{"formula": "ordered Zr0.25Hf0.75N", "sg": "Pm-3m", "xc": "DFT-PBEsol", "bulk elastic modulus [GPa]": 282}
{"formula": "Ta3Sb", "sg": "Pm-3n", "xc": "PET-OMAD-S (machine-learned potential)", "bulk elastic modulus [GPa]": 188}